Formula & System & Method & Remark & Result \\
\hline
Cl-covered Si(110) & reaction P(SiH3)3(g) + Cl* → P(SiH3)2* + SiH3Cl(g) (exchange with a surface group; the two bonds swap partners) at a surface Si atom, 1.25 nm² cell & r2SCAN+rVV10 & not checked against measurements; includes the strain of a crowded layer & binding energy before reaction (negative if bound) -0.37 eV; reaction energy with both reactants and products at infinite separation 0.54 eV; E_rxn with the gaseous product still adsorbed, relative to the separated reactants 0.32 eV; ΔE_des of the gaseous product 0.21 eV \\
fluorinated m-HfO2(-111), F areal density 18.3 × 10¹⁴ cm⁻² & ligand transfer F* + AlCl(CH3)2 → CH3* + AlFCl(CH3), which hands CH3 to a top Hf atom (originally bonded to 5 F and 3 O; already with 1 CH3 in place of as many F), 1.31 nm² cell & HSE06-D3(BJ)//r2SCAN+rVV10 & not checked against measurements; the starting surface has a lower form; the surface is metastable, as it has a lower form & initial-state adsorption energy E_ads (negative values indicate binding) -1.66 eV; reaction energy from the separated reactants to the separated products, in the surface's lowest form found 0.66 eV \\
Si0.5Ge0.5(100)-(2×1), with one Cl on each dimer atom & etch step (*Ge)(*GeCl)(*Si)SiCl + Cl(g) → (*Ge)(*Si)SiCl2 + *GeCl• (Cl• breaking the Si-Ge dimer bond, from the Si side), 1.22 nm² cell & rev-vdW-DF2//r2SCAN+rVV10 & not checked against measurements; one random arrangement of the alloy; without the halogen atom's spin-orbit coupling & initial-state adsorption energy E_ads (negative values indicate binding) -0.36 eV; reaction energy from the separated reactants to the product -1.91 eV \\
otherwise H-covered 4H-SiC(000-1) & reaction C2H2(g) → C2H2* (addition to dangling bonds; one C atom bonds to the bare site) at a bare C atom, a neighbouring C bears H, 0.98 nm² cell & RPBE//r2SCAN+rVV10 & not checked against measurements & binding energy before reaction (negative if bound) 0.01 eV; reaction energy relative to the separated reactants -0.70 eV \\
α-quartz SiO2(0001) with 9.7 Q2 silanols (OH groups) per nm² & etch step (*O)SiF3 + HF(g) → *OH + SiF4(g) (HF breaking the last Si-O back bond; once the site has reacted with 1 HF), 1.44 nm² cell & ωB97M-V//r2SCAN+rVV10 & not checked against measurements & initial-state adsorption energy E_ads (negative values indicate binding) -0.46 eV; energy of the separated products relative to the separated reactants -0.17 eV; energy change from the separated reactants to the products as adsorbed, desorption not included -0.51 eV; energy change on desorption of the gaseous product 0.34 eV \\
β-Si3N4(0001) surface with 6.0 NH2/nm² and 6.0 NH/nm² & reaction N-H* + SiH2I2 → N-SiHI2* + H2 (first ligand exchange), 1.50 nm² cell & HSE06-D3(BJ)//r2SCAN+rVV10 with a ωB97M-V cluster correction & not checked against measurements & initial-state adsorption energy ΔE_ads (negative if energetically favourable) -0.81 eV; E_rxn (non-interacting reactants to non-interacting products) -1.22 eV; net energy change for adsorption plus surface reaction, starting from separated reactants and excluding product desorption -1.29 eV; energy required to desorb the gaseous product 0.07 eV \\
AlN(10-10) with Al-NH2 and N-H surface groups, one on each top Al and N atom & reaction N-H* + SiMe3(NMe2) → N-SiMe3* + HNMe2 (first ligand exchange), 0.93 nm² cell & rev-vdW-DF2//r2SCAN+rVV10 & not checked against measurements & binding energy before reaction (negative if bound) -0.50 eV; reaction energy with both reactants and products at infinite separation -0.14 eV; E_rxn with the gaseous product still adsorbed, relative to the separated reactants -0.50 eV; ΔE_des of the gaseous product 0.36 eV \\
H-terminated Ge(100)-(2×1) with one H per dimer atom & reaction Ge-H* + SiMe3(NMe2) → Ge-NMe2* + SiHMe3 (ligand's swap with surface hydrogen), 1.28 nm² cell & HSE06-D3(BJ)//r2SCAN+rVV10 & not checked against measurements & binding energy before reaction (negative if bound) -0.56 eV; reaction energy with both reactants and products at infinite separation 0.31 eV; E_rxn with the gaseous product still adsorbed, relative to the separated reactants -0.07 eV; ΔE_des of the gaseous product 0.38 eV \\
otherwise clean GaAs(001)-β2(2×4) & reaction AsH3(g) + CH3* → AsH2* + CH4(g) (exchange with a surface group; the molecule's H atom bonds to the surface group's C atom, and the rest of the molecule stays on the surface) at a surface Ga atom at the trench's edge, a neighbouring As bears H, 2.55 nm² cell & ωB97M-V//r2SCAN+rVV10 & not checked against measurements & binding energy before reaction (negative if bound) -0.67 eV; reaction energy with both reactants and products at infinite separation -0.16 eV; E_rxn with the gaseous product still adsorbed, relative to the separated reactants -0.47 eV; ΔE_des of the gaseous product 0.30 eV \\
bare m-ZrO2(-111) surface & etch step Cl2(g) → Cl (on 1 O and 1 Zr) + Cl (on 2 Zr) (Cl2 breaking its Cl-Cl bond), 1.33 nm² cell & r2SCAN+rVV10 & not checked against measurements & initial-state adsorption energy E_ads (negative values indicate binding) -0.74 eV; reaction energy from the separated reactants to the product -1.50 eV \\
clean Ru(0001) & reaction SiMe3(NMe2) → SiMe3* + NMe2* (dissociative adsorption), 1.01 nm² cell & rev-vdW-DF2//r2SCAN+rVV10 & not checked against measurements & binding energy before reaction (negative if bound) -1.10 eV; reaction energy relative to the separated reactants -1.65 eV \\
clean Si(001)-(2×1) with one subsurface Sn atom just below the reaction site & reaction AsH3(g) → AsH2* + H* (dissociative adsorption) at the two atoms of one dimer (bare Si and bare Si), 2.36 nm² cell & r2SCAN+rVV10 & not checked against measurements; the adsorbed state is at another site & binding energy before reaction (negative if bound) -1.01 eV \\